1. rhombohedral LAO [R-3c], complex of Si on the Al site and an O monovacancy, charge +1: r2SCAN meta-GGA (remark: such values missed their lab check, which had only other elements) initial-state La 3d binding-energy shift from the perfect crystal (one atom 2.7 Å from the defect's centre) 0.01 eV, initial-state La 3d binding-energy shift from the perfect crystal (mean over 2 atoms 2.8 Å from the defect's centre) -0.07 eV, initial-state La 3d binding-energy shift from the perfect crystal (one atom 2.9 Å from the defect's centre) -0.08 eV, initial-state Al 2p binding-energy shift from the perfect crystal (one atom 2.9 Å from the defect's centre) 0.19 eV, initial-state La 3d binding-energy shift from the perfect crystal (one atom 3.9 Å from the defect's centre) 0.06 eV, initial-state Al 2p binding-energy shift from the perfect crystal (one atom 4.7 Å from the defect's centre) 0.26 eV
2. gaseous SiCl3(NCO), name: trichloro(isocyanato)silane: binary-encounter-Bethe (BEB) theory on Hartree-Fock orbitals with an ωB97M-V threshold (remark: this method missed its lab check) peak total electron-impact ionization cross section 14.6 Å²
3. Mn on Mo's site beside an adatom of H in free-standing monolayer 2H-MoTe2: rev-vdW-DF2 most stable charge with Fermi level in mid gap 0.00 e
4. HCN* → CH* + N* on Si/Ti-terminated Ti5Si3(0001): rev-vdW-DF2 (remark: this method missed its lab check; the program warned about an electronic state) activation barrier from the adsorbed reactant 1.58 eV, energy of the transition state relative to the gas-phase reactant -2.62 eV
5. amorphous indium zinc oxide with an atomic In:Zn ratio of 1:1, O atom (neighbours Zn at 1.93 Å (which has 4 O), Zn at 2.04 Å (4 O), In at 2.21 Å (5 O), In at 2.47 Å (6 O); 2.46 Å from the defect) at an O vacancy (charge 0; the missing O was bonded to 2 In and 2 Zn; nearest metals Zn at 1.7 Å, In at 1.8 Å, In at 2.1 Å, Zn at 2.3 Å and Zn at 3.0 Å): r2SCAN meta-GGA (remark: such values missed their lab check; a learned potential made the glass) quadrupole coupling C_Q of ¹⁷O -2.17 MHz, field-gradient asymmetry η 0.30
6. migration of the O atom deeper into NiAl at its Al-terminated (100) surface, the most weakly bound atom of an adsorbed layer of 10.6 O atoms/nm² (7 per cell), with the others left on the surface, from its most stable site on the surface to that up to 2.15 Å deep: rev-vdW-DF2 (remark: not checked against measurements; the layer reconstructs the surface, and other reconstructions may be lower; metastable, as a structure with a displaced host atom lies lower; a whole plane shifted sideways, so it may depend on the slab's size; rough, as the saddle is mainly a motion of other atoms; the saddle leads to a state with a displaced host atom) zero-point correction to the barrier -0.02 eV, rate prefactor (300 °C) 6.6e+12 s⁻¹
7. hydroxylated monoclinic ZrO2(-111), with 4.5 bridging OH per nm², C atom (bonded to H, O and 2 C) of intact adsorbed AlMe2(OiPr), coverage 0.75 per nm²: HSE06 ΔSCF on r2SCAN+rVV10 geometries (remark: its lab check passed, but had no case like this; a bond of the surface opens) core-level C 1s binding energy (from the vacuum level of the adsorbate-free surface, calibrated to one measured line) 291.04 eV
8. SiO2 on Si0.5Ge0.5(001) strained to Si, Si dangling bond (backed by two Si and one Ge, a centre of the Pb family) near the interface, 0.9 Å into the Si0.5Ge0.5 from interface 1, total charge 0, reaction: Si-H + H′2 → Si-H′ + HH′: r2SCAN + transition-state theory with a kT/h prefactor (remark: one path at one site in one model; the same calculation in HSE06 missed its lab check) log10 of the zero-point-corrected forward rate per second (at 125 °C) -18.0, log10 of the zero-point-corrected forward rate per second (at 400 °C) -5.2
9. hexagonal gallium nitride, W on the Ga site, charge +2, spin 1/2, about Cs symmetry, nucleus: W with 4 N at 1.91 to 1.94 Å, part of the defect and with the most spin: HSE06 hybrid DFT (remark: transition-metal guests' couplings missed their lab check; the orbital term is left out, and may be large; the isotropic part lacks core polarization; in a test radical the isotropic part was over 25% off the all-electron value) axial ¹⁸³W hyperfine coupling b (A∥ = a + 2b) 28.2 MHz
10. amorphous indium zinc oxide with an atomic In:Zn ratio of 1:2, O atom (bonded to 1 In and 3 Zn; 2.89 Å from the defect) at an O vacancy holding one H (charge +1; as H on metal; the missing O was bonded to 4 Zn; nearest metals Zn at 1.9 Å, Zn at 1.9 Å, Zn at 2.0 Å, Zn at 2.5 Å and Zn at 3.5 Å): r2SCAN meta-GGA (remark: not checked against measurements; a learned potential made the glass; without the cell's charged background, about 0.2 eV higher per unit of positive charge; with the core hole its sign may differ) initial-state O 1s binding-energy shift (relative to its element's mean in the defect-free film) -0.32 eV, initial-state O 1s binding-energy shift (relative to the same atom without the defect) -0.01 eV
11. amorphous phase of In-Ga-Zn-O with 2:1:2 cation stoichiometry, Zn atom (bonded to 4 O at 1.93 to 2.03 Å) (the lower in coupling of 2 such), defect-free, quenched sample 6: HSE06 on r2SCAN geometries (remark: such values missed their lab check; a learned potential made the glass) quadrupole coupling C_Q of ⁶⁷Zn -16.7 MHz
12. pristine Ti(0001), ordered monolayer of the amine C6H7N (R-NH2 → RNH2*, R = phenyl): rev-vdW-DF2 (remark: not checked against measurements; r2SCAN+rVV10's magnetism here may be an artefact; a small difference, which magnifies errors; at one density or more, not every molecule is bonded to the surface; at one density or more, a ring has leant over, and binds through its carbons; at one density or more, without spin, though the layer may be magnetic) reaction energy per added molecule (on going from 3.37 to 3.85 per nm², negative if favourable) 3.1 eV, reaction energy per added molecule (on going from 3.85 to 4.49 per nm², negative if favourable) -0.6 eV
13. adsorbate-free cubic-phase TaN(100) with structural distortion, W atom (bonded to 4 N, and to N of the surface) of intact adsorbed W(NtBu)2(NMe2)2, coverage 0.65 per nm²: r2SCAN on r2SCAN+rVV10 geometries (remark: the thin slab distorts; the surface is metastable, as it has a lower form; at best metastable, as a reacted form is lower; a bond of the surface opens) Bader charge of W (ground state) 2.27 e, Bader charge of W (with the core hole, counting its charge) 1.82 e, adsorbate's gain of Bader electrons with the core hole (which overstates the charge transfer) 1.13
14. a regular C-C bond with added H and OH near the interface of SiO2 on the polar faces of 4H-SiC (model 4), 1.1 Å into the 4H-SiC from interface 1, the Si face, (0001), of 4H-SiC against SiO2: TASK (remark: one site in one model; shallow levels aren't counted; a lower structure may be missing; the passivant doesn't stay bonded at the defect; the defect moves or rebonds away from this site; a nearby site is lower; a lower state of another sort isn't counted; its depth differs with its charge) stable charge with the Fermi level at the VBM of 4H-SiC 2 e, stable charge with the Fermi level at the CBM of 4H-SiC -2 e
15. bond scission of adsorbed CHCCHCHCO that gives CHCCHCHC* and O* on iridium (100): r2SCAN+rVV10//rev-vdW-DF2 (remark: not checked against measurements) reaction energy (each species adsorbed separately) -0.01 eV
16. amorphous Si2N2O with 1.7 NH2, 3.4 OH and 3.4 NH per nm², etch step (*NH)2(*O)Si(OH) + H2O(g) → (*NH)2Si(OH)2 + *OH (H2O breaking the Si-O back bond), at the Si that starts bonded to O at 1.62, O at 1.66, N at 1.70 and N at 1.73 Å, whose 1.66 Å bond breaks, 1.18 nm² cell: RPBE//r2SCAN+rVV10 (remark: r2SCAN+rVV10 missed its lab check on barriers; a lower path may exist; its edge-sharing tetrahedra may be unusually reactive; one patch of a glass that a learned potential made; one site of one small amorphous model; the surface is metastable, as it has a lower form) activation barrier (from the adsorbed state) 2.21 eV, transition-state energy (relative to the separated reactants) 1.94 eV, reverse barrier 2.09 eV
17. aqueous cleavage of the Si-O bond of Si(NH2)(OH)2-OSiH3 (a cluster model of silicon oxynitride) by HO2⁻ (keeping its O-O bond), 3 further explicit waters, etchant at 1 mol/L, associative path: ωB97M-V/C-PCM//B3LYP-D4 (remark: this method missed its lab check) Gibbs energy barrier at 25 °C (largest rise from the reactants or any minimum reached first) 46.9 kJ/mol, log10 of the Eyring rate per bond in s⁻¹ (25 °C, 1 mol/L of etchant) 4.6
18. monoclinic hafnia, complex of N on the O site and N on the O site, on the O site with 3 Hf neighbours at a mean 2.08 Å and the O site with 3 Hf neighbours at a mean 2.08 Å, net spin 1 μB at charge +3 and 2 μB at charge +2, in a metastable form at charge +2: HISS (remark: it has rearranged away from the named sites; such values missed their lab check) vertical emission energy if radiative (electron capture at charge +3) 2.19 eV, vertical photoionization energy (electron release from charge +2) 5.37 eV
19. the gas-phase dissociative electron attachment e⁻ + Te(NH2)(NEt2) → Te(NH2)⁻ + NEt2: r2SCAN-D4//ωB97X-D3(BJ) (remark: not checked against measurements) thermochemical threshold energy at 0 K 0.07 eV
20. added Ni atom in a-ZrO2, charge +3, mean over cells' lowest sites: r2SCAN meta-GGA (remark: a learned potential made the glass) Bader charge of Ni 1.42 e, net spin moment 1 μB
21. polar orthorhombic Pca2₁ ZrO2 with Al on an Zr site paired with a vacant O site at the 180° domain wall on (010), with the tetragonal pattern kept and the polar layers in register, charge +1, defect at (0, 0, 0) and (0.25, -0.25, -0.25) of the non-polar parent's cell, 3-fold O site, one defect per 54 Å² of wall, wall moving with oxygen staying in its cation tetrahedron: HSE06 on r2SCAN+rVV10 geometries (remark: not checked against measurements) barrier for the same area of wall without the defect 0.041 eV
22. (110) surface of α-PdCl2, ligand transfer Cl* + Zn(C2H5)2 → C2H5* + ZnCl(C2H5), which hands C2H5 to a top Pd atom (originally bonded to 4 Cl), 1.55 nm² cell: HSE06-D3(BJ)//r2SCAN+rVV10 (remark: not checked against measurements) adsorption energy before reaction (negative if bound) -0.75 eV, reaction energy (from the separated reactants to the separated products) -0.21 eV, reaction energy (from the separated reactants to the adsorbed products, before desorption) -1.00 eV, desorption energy of the gaseous product 0.79 eV
23. (0001) surface of β-Si3N4 with 6.0 NH2 nm⁻² and 6.0 NH nm⁻², etch step (*N)SiF3 + HF(g) → *NH + SiF4(g) (HF breaking the last Si-N back bond; once the site has reacted with 2 HF; the site also has a dative bond), 1.50 nm² cell: ωB97M-V//r2SCAN+rVV10 with a CCSD(T) cluster correction (remark: not checked against measurements; other bonds change too; the reference surface relaxed to a lower form) adsorption energy before reaction (negative if bound) -0.66 eV, reaction energy (from the separated reactants to the separated products) -0.69 eV
24. H diffusion along the coincidence interface of Rh(111) with N-terminated WC-type TaN(0001), matched at 16:13 surface cells, rotated by 13.9°, TaN strained by 1.5% and 1.5%: RPBE (remark: the same calculation in r2SCAN missed its lab check; an idealized interface) activation energy including any defect formation (along [-101]) 0.50 eV, activation energy including any defect formation (along [1-21]) 0.50 eV, activation energy in the easiest direction minus the bulk's 0.13 eV, activation energy in the easiest direction minus the bulk's, plus the segregation energy -0.12 eV
25. pristine Cu(111), Sn atom (in C6H18N3Sn; bonded to 3 N, and to 3 Cu of the surface) of reacted Sn(NMe2)4 (split into C6H18N3Sn (on Cu) and C2H6N (on Cu)), coverage 0.67 per nm²: r2SCAN+rVV10 (remark: other products may be lower) shortest bond length Sn-N 2.05 Å, longest bond length Sn-N 2.22 Å, shortest bond length Sn-Cu (to the surface) 2.61 Å, longest bond length Sn-Cu (to the surface) 2.92 Å, height above the adsorbate-free surface's top heavy atom 2.3 Å
26. C penetration into Mo(111), 1.9 C atoms/nm², from its most stable site up to 2.15 Å deep to that 2.15 to 4.3 Å deep: rev-vdW-DF2 + harmonic transition-state theory (remark: this method missed its lab check) log10 of the rate constant in s⁻¹ (200 °C) -5.5, log10 of the rate constant in s⁻¹ (300 °C) -2.2, log10 of the rate constant in s⁻¹ (400 °C) 0.0
27. surface reaction CH3CH2I* → C2H5* + I* over Rh(111) at a Me-amd coverage of 2.5 per nm², 1.57 nm² cell, Me-amd: N,N'-dimethylacetamidinate: harmonic transition-state theory on optB88-vdW//rev-vdW-DF2 (remark: the same calculation in rev-vdW-DF2 missed its lab check on clean surfaces' barriers) log10 of the forward rate constant in s⁻¹ (200 °C) 8.6, log10 of the forward rate constant in s⁻¹ (300 °C) 9.2, log10 of the forward rate constant in s⁻¹ (400 °C) 9.6, log10 of the backward rate constant in s⁻¹ (300 °C, per site at unit coverages) -4.0
28. hexagonal lanthana [P-3m1], Co on the La site: r2SCAN meta-GGA Bader charge of the Co atom (defect charge +4) 1.73 e, Bader charge of the Co atom (defect charge +3) 1.66 e, Bader charge of the Co atom (defect charge +1) 1.71 e, Bader charge of the Co atom (defect charge 0) 1.56 e, Bader charge of the Co atom (defect charge -1) 1.25 e, Bader charge of the Co atom (defect charge -2) 0.71 e
29. gaseous Hf(OMe)4(NMe3), name: tetramethoxo(trimethylamine)hafnium: r2SCAN-D4//ωB97X-D3(BJ) (remark: not checked against measurements) vertical ionization energy 8.17 eV, adiabatic ionization energy (the cation is in loosely held pieces) 7.45 eV
30. metal-insulator-metal stack (amorphous SiO2, TiN(001) electrodes, O excess of 1.7 atoms/nm²), O atom (bonded to 1 Si at 1.61 Å and 1 Ti at 1.96 Å with an angle of 130°; 2.4 Å from the defect's centre; 2.0 Å into the amorphous SiO2 from the electrode's outer plane) at an O vacancy (2.0 Å into the amorphous SiO2 from the electrode's outer plane) in a stack: LAK ΔSCF on r2SCAN geometries (remark: atoms' shifts narrowly missed their lab check; one small model of the interface; the oxide's binding energies are probably too high) core-level O 1s binding energy (from the Fermi level, calibrated to one measured line) 530.65 eV
31. wurtzite zinc oxide [P6_3mc], F on the O site, charge +1: HSE06 (partly with r2SCAN force constants) + T-matrix (remark: not checked against measurements; the defect's scattering is probably a little low; a charged defect's resonance can depend on the cell's size) lowest resonant phonon-scattering frequency (sharp or broad, from the scattering phase shifts) 2.9 THz
32. splitting of surface-bound N(CH3)2 into adsorbed CH3NCH2 and one hydrogen adatom on the silicon-terminated (110) face of Mo3Si precovered with 11.8 oxygen atoms per square nanometer, 1.35 nm² cell: r2SCAN+rVV10//rev-vdW-DF2 (remark: the same calculation in rev-vdW-DF2 missed its lab check on clean surfaces' barriers; the surface itself rearranges; the layer has a lower arrangement that the search missed) activation barrier from the adsorbed reactant 1.03 eV